Computed values

| Crystal | System | Method | Remark | Zinc-67 quadrupolar coupling C_Q [MHz] |
|---|---|---|---|---|
| gallium zinc oxide (amorphous, 1 Ga per 2 Zn) | Zn atom (bonded to 4 O; 3.21 Å from the defect) at an O vacancy holding one H (charge -1; as H on metal; the missing O was bonded to 4 Zn; nearest metals Zn at 1.8 Å, Zn at 1.8 Å, Zn at 2.0 Å, Zn at 2.2 Å and Ga at 3.1 Å) | HSE06 on r²SCAN geometries | such values missed their lab check; a learned potential made the glass; it may ionize in a larger cell; metals trap two of the electrons, and in HSE06 such forms are almost never as stable as charge +1 | 30.5 |
| indium zinc oxide (amorphous, 1 In per 2 Zn) | Zn atom (bonded to 4 O; 2.45 Å from the defect) at interstitial H (charge -1; as a hydroxyl; nearest metals In at 2.4 Å, Zn at 2.5 Å, Zn at 2.5 Å, In at 2.6 Å and Zn at 3.4 Å) | LAK on r²SCAN geometries | such values missed their lab check; a learned potential made the glass; it may ionize in a larger cell; metals trap two of the electrons, and in HSE06 such forms are almost never as stable as charge +1 | -16.5 |